HSE12s predicts that the (010) surface plane of Al3Ir (Cmcm, no. 63) (t_film = 9.5 Å) has a theoretical Eg of 0.00 eV.
TASK predicts that Ti4Hf2SiGeO16 (Immm, no. 71) has a theoretical Eg of 2.67 eV.
HISS predicts that the (010) surface plane of BiLuO4 (P2/c, no. 13) (t_film = 10.8 Å) (remark: doubtful: the cells may differ in a second way, such as a distortion that only some of them made, so their differences needn't come from the stated change) has a theoretical Eg of 3.18 eV.
r2SCAN+rVV10 gives the (100) surface plane of CrBO4 (I-4, no. 82) (t_film = 4.6 Å) a theoretical Eg of 0.80 eV.
HSE06 hybrid DFT gives TiCuGe (P6_3mc, no. 186) a theoretical Eg of 0.00 eV.
HSE06 hybrid DFT predicts that Li8Pb3 (C2/m) has a theoretical Eg of 0.00 eV.
r2SCAN meta-GGA gives the (10-10) surface of HfNi3Zn2 (P-3m1) (10.8 Å film) a theoretical Eg of 0.00 eV.
GGA-PBEsol predicts that the (010) surface plane of NbTa11 (Cmmm, no. 65) (t_film = 20.9 Å) has a theoretical Eg of 0.00 eV.
HSEsol predicts that the (010) surface plane of VTiO4 (Imm2, no. 44) (t_film = 5.6 Å) has a theoretical Eg of 1.67 eV.
HISS predicts that Sc6Ir5Pt (Cmmm) has a theoretical Eg of 0.00 eV.
HSE06 hybrid DFT predicts that CaThBr6 (Pmma) has a theoretical Eg of 3.27 eV.
HSE06 hybrid DFT gives the (10-10) surface of Mg3PtGa3Ge2 (P-62m) (11.7 Å film) a theoretical Eg of 0.00 eV.